With LDA, we obtain for Hf0.5Zr0.5O2 (polar orthorhombic, No. 29) doped with Y and W on 6.25% and 3.12% of the cation sites respectively (mechanically free, single Zr15Hf14Y2WO64 SQS, monodomain, long axis as 1, polarization as 3, sign of P taken from the fluorite reference) (remark: not checked against measurements) an elastic stiffness C44 of 88 GPa, an elastic stiffness C55 of 93 GPa and an elastic stiffness C66 of 131 GPa.
With rev-vdW-DF2, we obtain for SiH2Cl2_ad on the NiSi(111) facet terminated by both Ni and Si and already bearing CH2CHCH2 at a surface density of 1.7 nm⁻² (supercell area of 1.16 nm²) (remark: this method missed its lab check on clean surfaces) an Ead (negative = bound) of -0.42 eV and a change in adsorption energy relative to the clean surface (positive = weaker binding) of -0.02 eV.
With harmonic transition-state theory on optB88-vdW//rev-vdW-DF2, we obtain for the reaction Cu(iPr-amd)* → Cu* + iPr-amd* on Al-terminated θ-CuAl2(001) precovered with 1.1 iPr-amd per nm² (1.83 nm² cell, iPr-amd: N,N'-diisopropylacetamidinate) (remark: the same calculation in rev-vdW-DF2 missed its lab check on clean surfaces' barriers; the barrier may be too high, as the path starts above the reactants' lowest state; the saddle has no imaginary mode on a rigid slab; the surface itself rearranges; the layer rearranges into a higher form than its reference, and a lower one may exist; may be too fast, as any rise to the separated fragments isn't counted) a log10 of the forward rate constant in s⁻¹ at 200 °C of 2.8, a log10 of the forward rate constant in s⁻¹ at 300 °C of 4.7, a log10 of the forward rate constant in s⁻¹ at 400 °C of 6.0 and a log₁₀ of the reaction probability per gas-surface collision at 300 °C, without blocking by the layer of 0.0.
Calculations on gaseous Zn(allyl)2 (name: bis(allyl)zinc) with G0W0@ωB97X-D3(BJ)//ωB97X-D3(BJ) yield a binding energy of occupied level 1 counted down from the HOMO, degenerate levels counted once of 8.2 eV.
Calculations on gaseous Mo(C2Me2)(CO)4 (name: (2-butyne)tetracarbonylmolybdenum) with G0W0@ωB97X-D3(BJ)//ωB97X-D3(BJ) (remark: not checked against measurements) yield a binding energy of occupied level 1 counted down from the HOMO, degenerate levels counted once of 7.4 eV, a binding energy of occupied level 2 counted down from the HOMO, degenerate levels counted once of 8.1 eV, a binding energy of occupied level 3 counted down from the HOMO, degenerate levels counted once of 9.2 eV, a binding energy of occupied level 4 counted down from the HOMO, degenerate levels counted once of 10.3 eV, a binding energy of occupied level 5 counted down from the HOMO, degenerate levels counted once of 10.4 eV and a binding energy of occupied level 6 counted down from the HOMO, degenerate levels counted once of 13.7 eV.
Calculations on the Bi_Ge–P_Ge center in diamond-cubic germanium (at the measured lattice, charge +1, spin 1/2, about Cs symmetry, nucleus: P with 3 Ge at 2.37 to 2.38 Å and 1 Bi at 2.76 Å, part of the defect and with the most spin) with HSE06 (remark: this charge is never the stable one; the isotropic part lacks core polarization) yield a weakest principal phosphorus-31 hyperfine coupling of 415 MHz, an intermediate-magnitude principal value of the ³¹P hyperfine tensor of 416 MHz and a ³¹P HFC Azz (principal value of largest magnitude) of 652 MHz.
With r2SCAN on r2SCAN+rVV10 geometries, we obtain for a Cl atom (bonded to Si) of intact adsorbed SiH3Cl on clean (100)-oriented TiN surface (at a coverage of 0.86/nm²) (remark: at best metastable, as a reacted form is lower; the hole is probably overscreened in this small cell; a charge-transfer final state, so the main line may lie higher) a QTAIM charge of Cl in the presence of the core hole, including the hole's charge of -0.04 e and a Bader electrons gained by the adsorbate upon core-hole creation (overestimates the charge transfer) of 0.41.
Calculations on the gas-phase protolysis TiF4 + CH3C(O)OH → Ti(CH3C(O)O)F3 + HF with transition-state theory with Eckart tunneling on CCSD(T)//ωB97X-D3(BJ) (remark: the same calculation in ωB97M-V missed its lab check on rates; its basis overbinds saddles with such heavy atoms, so the barrier is probably too low) yield a log10 k_HPL at 100 °C (k in cm³/molecule/s) of -15.9, a log10 k_HPL at 200 °C (k in cm³/molecule/s) of -15.5, a log10 k_HPL at 300 °C (k in cm³/molecule/s) of -15.3 and a log10 k_HPL at 400 °C (k in cm³/molecule/s) of -15.0.
With HSE06, we obtain for Na_In in zinc-blende indium(III) phosphide in F-43m (μ_tot(q = 0) = 0 μB, μ_tot(q = -1) = 1 μB) (remark: the spin is unsure; from an extrapolated curve; such values missed their lab check) an energy released on relaxing charge state 0 from the equilibrium geometry of charge state -1 to its own of 0.74 eV and an energy released on relaxing charge state -1 from the equilibrium geometry of charge state 0 to its own of 1.66 eV.
Calculations on Fe_Si in 4H-silicon carbide (hexagonal Si position in the 4H lattice, charge q = +2, 2 unpaired e⁻, free-carrier scattering omitted, defects at 1E20/cm3) with r2SCAN + T-matrix and Boltzmann transport (remark: this method missed its lab check on dopants that give free carriers; the defect's scattering is probably a little low; leaves out scattering by the defect's spin or reorientation) yield a κL (⊥ c, 300 K) of 239 W/(m K) and a lattice thermal conductivity along the c axis at room temperature of 212 W/(m K).
With HSE06 ΔSCF, we obtain for an O atom (bonded to 2 Zr at 2.11 to 2.24 Å and 2 Hf at 2.15 to 2.17 Å; 2.5 Å from the defect's centre; 5.2 Å into the orthorhombic Hf0.5Zr0.5O2 from the interface) at an O vacancy (charge -2; 4.5 Å into the orthorhombic Hf0.5Zr0.5O2 from the interface) in a stack of orthorhombic Hf0.5Zr0.5O2(100) on amorphous SiO2 (remark: atoms' shifts narrowly missed their lab check; one small model of the interface; the alloy is an ordered stand-in) an O 1s core-level shift relative to the same atom in the defect-free structure of -0.26 eV.
Calculations on the reaction CH3CH(CH3)CH3* → CH3CH(CH2)CH3* + H* on Al/Ru-terminated RuAl(110) with rev-vdW-DF2 (remark: this method missed its lab check) yield a reaction barrier measured from the adsorbed reactant of 0.67 eV and a transition-state energy referenced to the vapor-phase reactant of 0.09 eV.